First-principles data

| formula | symmetry | case | functional | remark | result |
|---|---|---|---|---|---|
| orthorhombic WMoIrCo | Pmmm | - | DFT-LDA | - | density of states N(E) averaged over approximately EF ± 0.2 eV 0.551 states/eV per atom; average vF 5.911 10⁵ m/s |
| hexagonal YIr3B2 | P6/mmm | - | r²SCAN+SOC | - | density of states N(E) averaged over approximately EF ± 0.2 eV 0.318 states/eV per atom |
| orthorhombic Au3Zn2Al | Cmmm | pressure: 5 GPa | r²SCAN+SOC | - | density of states N(E) averaged over approximately EF ± 0.2 eV 0.201 states/eV per atom |
| monoclinic K6Zn3O | C2/m | - | HSE03 | - | density of states N(E) averaged over approximately EF ± 0.2 eV 0.399 states/eV per atom |
| Sc3SbBi2 | P-3m1 | on the lattice of Y3SbBi2 | r2SCAN meta-GGA | - | density of states N(E) averaged over approximately EF ± 0.2 eV 0.155 states/eV per atom |
| hexagonal In2CoSn | P63/mmc | - | r²SCAN+SOC | - | density of states N(E) averaged over approximately EF ± 0.2 eV 0.448 states/eV per atom; largest on-site spin moment 1.228 μ_B; maximum absolute local orbital moment 0.069 μ_B |
| tetragonal CaCoMnGe2 | I-4m2 | - | r2SCAN meta-GGA | doubtful | density of states N(E) averaged over approximately EF ± 0.2 eV 0.344 states/eV per atom; spin polarisation of the electronic states near the Fermi level 10.92 %; largest on-site spin moment 3.481 μ_B |
| ZrCuAuZn | F-43m | - | r2SCAN meta-GGA | - | density of states N(E) averaged over approximately EF ± 0.2 eV 0.349 states/eV per atom; average vF 5.556 10⁵ m/s; direction-averaged Drude plasma frequency 4.248 eV; bulk resistivity × MFP, directional mean 16.34 10⁻¹⁶ Ω m² |